Simulation summary

## the gas-phase reaction Hf(tBu)(NMe2)3 → Hf(NMe2)3 + tBu
PBE0-D3(BJ) results
Hf-C bond distance to the departing ligand in the reactant complex: 2.266 Å
total Wiberg-Mayer bond order to the leaving ligand: 0.70
relaxed bond stiffness (inverse compliance) of the bond being cleaved: 164 N/m
atoms-in-molecules (AIM) charge on the leaving ligand in the reactant: -0.59 e
non-ZPE-corrected dissociation energy to fragments in their unrelaxed geometries: 321 kJ/mol

## gas-phase reaction HfMe(OMe)3 → Hf(OMe)3 + Me
PBE0-D3(BJ) results
Hf-C bond distance to the departing ligand in the reactant complex: 2.221 Å
total Wiberg-Mayer bond order to the leaving ligand: 0.83
relaxed bond stiffness (inverse compliance) of the bond being cleaved: 190 N/m
atoms-in-molecules (AIM) charge on the leaving ligand in the reactant: -0.58 e
non-ZPE-corrected dissociation energy to fragments in their unrelaxed geometries: 373 kJ/mol